First-principles data

Calculations on SnAg₄Ca₅ (space group P4/mmm) with r²SCAN yield an avg. Bader charge (Ca) of 1.34 e, an avg. Bader charge (Ag) of -1.32 e and an avg. Bader charge (Sn) of -1.41 e. With r²SCAN, we obtain for SrPd12B6 (space group R-3m) an avg. Bader charge (Sr) of 1.52 e, an avg. Bader charge (Pd) of -0.16 e and an avg. Bader charge (B) of 0.07 e. With r²SCAN, we obtain for In₃AuSr₃ (space group C2/m) an avg. Bader charge (Sr) of 1.33 e, an avg. Bader charge (Au) of -1.39 e and an avg. Bader charge (In) of -0.87 e. Calculations on In₃Cu₈Mg (space group P3m1) with r²SCAN yield an avg. Bader charge (Mg) of 1.61 e, an avg. Bader charge (Cu) of -0.30 e and an avg. Bader charge (In) of 0.27 e. Calculations on CaAg3Ga2 (space group Cmmm) with r²SCAN yield an avg. Bader charge (Ca) of 1.43 e, an avg. Bader charge (Ag) of -0.44 e and an avg. Bader charge (Ga) of -0.06 e. With r²SCAN, we obtain for LaBS₃ (space group P2₁/m) an avg. Bader charge (La) of 1.99 e, an avg. Bader charge (B) of 1.77 e and an avg. Bader charge (S) of -1.25 e. Calculations on Cs3NiF7 (space group P4/mbm) with r2SCAN+U yield an avg. Bader charge (Cs) of 0.93 e, an avg. Bader charge (Ni) of 1.88 e and an avg. Bader charge (F) of -0.67 e. Calculations on Fe₂K₄O₅ (space group P2₁/c) with r2SCAN+U yield an avg. Bader charge (K) of 0.82 e, an avg. Bader charge (Fe) of 1.71 e and an avg. Bader charge (O) of -1.34 e. With r²SCAN, we obtain for BaMg6Tl2 (space group P4/mmm) an avg. Bader charge (Ba) of 1.24 e, an avg. Bader charge (Mg) of 0.49 e and an avg. Bader charge (Tl) of -2.09 e. With r2SCAN+U, we obtain for Ti₂NiMgO₆ (space group R3) an avg. Bader charge (Mg) of 1.77 e, an avg. Bader charge (Ni) of 1.36 e, an avg. Bader charge (Ti) of 2.35 e and an avg. Bader charge (O) of -1.31 e. With r²SCAN, we obtain for AgSrP (space group P6̄m2) an avg. Bader charge (Sr) of 1.46 e, an avg. Bader charge (Ag) of -0.26 e and an avg. Bader charge (P) of -1.20 e. Calculations on KAcTeSe (space group R3m) with r2SCAN+rVV10 yield an avg. Bader charge (K) of 0.80 e, an avg. Bader charge (Ac) of 1.96 e, an avg. Bader charge (Te) of -1.35 e and an avg. Bader charge (Se) of -1.41 e. With r²SCAN, we obtain for AlCuPtSc (space group F4̄3m) an avg. Bader charge (Sc) of 1.61 e, an avg. Bader charge (Pt) of -2.51 e, an avg. Bader charge (Cu) of -0.59 e and an avg. Bader charge (Al) of 1.49 e. Calculations on IrBaTeO₆ (space group P312) with r²SCAN yield an avg. Bader charge (Ba) of 1.72 e, an avg. Bader charge (Ir) of 1.82 e, an avg. Bader charge (Te) of 3.27 e and an avg. Bader charge (O) of -1.13 e. With r²SCAN, we obtain for ZrTa2 (space group Fd-3m) an avg. Bader charge (Zr) of 1.26 e and an avg. Bader charge (Ta) of -0.63 e. Calculations on Sr2YPd4Ga3 (space group P-4m2) with r²SCAN yield an avg. Bader charge (Sr) of 1.39 e, an avg. Bader charge (Y) of 1.58 e, an avg. Bader charge (Pd) of -1.06 e and an avg. Bader charge (Ga) of -0.05 e.